First-principles data

[GAM] triclinic Hf₃ZrTi₂N₆ (space group P1, No. 1), neutral V_Hf (site 2 of 3), cell size N_atoms = 36: density of states within about 0.4 eV of the Fermi level = 0.326 states/eV per atom
[MACE-MPA-0 (machine-learned potential)] orthorhombic Ni₆Cu₅Al (space group Immm, No. 71): energy of formation = -0.10 eV/atom
[r²SCAN] orthorhombic Na₄AuCoO₅ (space group Cmcm, No. 63), neutral V_Na (4-fold site), cell size N_atoms = 44: mean outward shift of the defect site's first shell of neighbours = 0.119 Å, largest shift of a host atom = 0.401 Å
[optB88-vdW] (100) orthorhombic TiCo surface (space group Pnma, No. 62), d_slab = 7.8 Å: work function = 3.05 eV